Simulation summary

Task: estimate the DFT (LDA) result for Ca$_{6}$MgCd$_{3}$In$_{2}$ [I4mm] (remark: doubtful: it includes the strain energy of another functional's geometry).
Answer: formation energy -0.40 eV/atom

Q: What does r2SCANh+SOC give for In$_{2}$SnI$_{4}$ [C2/m] (pressurized to 1.5 GPa)?
A: The computed band gap is 1.10 eV.

Q: What does DFT (r2SCAN) give for La2AlSi2 [Immm] (on the lattice of La2InSi2)?
A: The electron-phonon coupling constant λ is 0.858 and the electrons' mean free path at 300 K is 2.976 nm.

Task: estimate the AM05 result for CoAu5 [Cmmm] (remark: not the ground state; doubtful: it relaxed to a cell whose proportions differ from the given one's by over 8%).
Answer: formation energy 0.17 eV/atom

Q: What does DFT (LDA) give for In$_{4}$AsP$_{3}$ [Pm-3m] (+2% uniaxial deformation along [110], cell otherwise fixed)?
A: The density of states within about 0.2 eV of the Fermi level is 0.595 states/eV per atom.

Q: What does DFT-PBEsol give for CaMgGe [P63/mmc] (on the lattice of CaZnGe)?
A: The density of states within about 0.2 eV of the Fermi level is 0.083 states/eV per atom.

Task: estimate the PBEsol+SOC result for WSn$_{3}$S$_{6}$Te$_{2}$ [P3m1] (same cell size and shape as WMo$_{3}$S$_{6}$Te$_{2}$) (remark: doubtful).
Answer: density of states within about 0.4 eV of the Fermi level 0.308 states/eV per atom

Task: estimate the DFT (r2SCAN) result for ZrAuZn$_{2}$ [F-43m].
Answer: density of states within about 0.2 eV of the Fermi level 0.339 states/eV per atom, mean Fermi velocity 6.716 10⁵ m/s, Drude plasma energy (mean over directions) 5.202 eV and resistivity times mean free path, ρλ (mean over directions) 13.62 10⁻¹⁶ Ω m²

Q: What does r2SCAN+D3(BJ) give for CdSn$_{3}$O$_{4}$ [Amm2]?
A: The lowest optical phonon at the zone centre (negative if imaginary) is 74.75 cm⁻¹.

When unstrained Mn3Ge (phase not stated) is measured, the band gap is 0 eV (a metal, no gap).
Q: What does DFT-PBEsol give for L12 Mn$_{3}$Ge [Pm-3m] ((001) plane strained biaxially by +2%)?
A: The computed band gap is 0.00 eV.

Q: What does DFT (r2SCAN) give for Mg$_{2}$NiN$_{2}$ [Fmmm]?
A: The volume is 11.3 Å³/atom.

Q: What does DFT-PBEsol give for YAuAgMg [F-43m] (remark: without LO-TO splitting)?
A: The highest zone-center phonon is 213 cm-1.

Task: estimate the r2SCAN+rVV10 result for HfZrCoNi [Amm2] ((001) plane strained biaxially by -2%).
Answer: volume 15.6 Å³/atom

Q: What does HSE03 give for Hf$_{2}$SnSb$_{3}$ [P-4m2]?
A: The computed band gap is 0.00 eV.

Q: What does DFT-PBEsol give for LaMn$_{2}$O$_{6}$ [P-31m]?
A: The density of states within about 0.2 eV of the Fermi level is 0.449 states/eV per atom, the spin polarisation near the Fermi level is 100 %, the shear modulus (Hill average) is 49.96 GPa, the Young's modulus (Hill average) is 135.4 GPa, the elastic constant C11 is 272.0 GPa and the elastic constant C12 is 138.4 GPa.

Task: estimate the DFT-PBEsol result for MgCdO$_{2}$ [R-3m] (+2% biaxial (0001) strain at constant perpendicular cell length).
Answer: energy relative to the unstrained cell 8.618 meV/atom and mean in-plane stress, positive in tension 6.187 GPa